Simulation summary

crystal, space group, system, theory, remark, result
Cu₃Ti₂, I4/mmm, "(001)-oriented surface, top layer Cu, then Ti", r2SCAN, -, change in distance of the outermost Cu atoms from the slab midplane on relaxation 0.05 Å
NTa₃Zr₃, Fd3̄m, "(100)-oriented surface, top layer half a plane of Ta₂N₂, then 2 Ta", r2SCAN, -, surface energy γ 2.11 J/m2
α-ruthenium tetraphosphide, -, "(001)-oriented surface, top layer 2 P, then P", r2SCAN, -, E_vac − E_F 5.29 eV
SrTa2O6, Pnma, "neutral Sr vacancy, Sr-rich", r2SCAN, -, E_form 11.14 eV
ErCuS2, Pnma, interstitial H, r²SCAN with HSE06 band edges, -, zero-phonon energy for electron capture at a centre of charge 0 1.48 eV; reorganisation energy λ for electron capture by a centre of charge 0 0.45 eV; average vibrational quantum for electron capture by a centre of charge 0 71 meV; classical nonradiative multiphonon (NMP) barrier for electron capture in charge state 0 0.59 eV; PL peak position for radiative electron capture by the 0 charge state 1.03 eV; luminescence band width at room temperature for capture of an electron by the defect with charge 0 0.45 eV
cubic strontium chromite, -, "(110)-oriented surface, top layer half a plane of O, then SrCrO", r2SCAN, -, mean in-plane tensile surface stress -1.3 N/m
As₂O₅ (arsenic(V) oxide), P4₁2₁2, "(101)-oriented surface, top layer As, then O and O", r2SCAN, -, surface energy γ 1.21 J/m2
rutile GeO2, P42/mnm, F on O's site next to N on O's site, r2SCAN, -, (+/0) defect level above the top of the valence band 0.87 eV
monoclinic zirconium dioxide, P2₁/c, silicon substitutional on zirconium complexed with a fluorine interstitial defect (Si(Zr)–Fᵢ), r2SCAN, Si_Zr–F_i can rearrange into a lower defect; F_i can rearrange into a lower defect, binding energy for (Si(Zr)-Fᵢ)⁻ formed from Si(Zr)⁰ + Fᵢ⁻ (energy cost of separating the pair) 0.65 eV
BaC₂Ca₂F₂O₆, Cmcm, oxygen antisite on the fluorine site (O(F)), HSE06, further charges may be stable, acceptor ionization energy (0/−) 2.42 eV; (0/−) defect level below the bottom of the conduction band 4.36 eV
2H-tungsten disulphide, -, chlorine substitutional on sulfur (Cl(S)), r²SCAN+rVV10 with HSE06 band edges, -, number of unpaired electrons in the +1 charge state 0.00; number of unpaired electrons in the 0 charge state 1; number of unpaired electrons in the -1 charge state 0.00
MgSnN2, Pna21, "(010) surface, ending in MgSnN2 over MgSnN2, pattern: 2 of 2 that end so, from the bulk band edges", HSE06, -, conduction band minimum below the vacuum level 3.73 eV